- InAuO2 [R-3m, No. 166]: GGA-PBEsol density ρ 9.731 g/cm^3, ⟨d_NN⟩ 2.072 Å, length of lattice vector a 3.313 Å, lattice parameter c 18.51 Å, average distance from the Au site to its 2 nearest neighbors 2.036 Å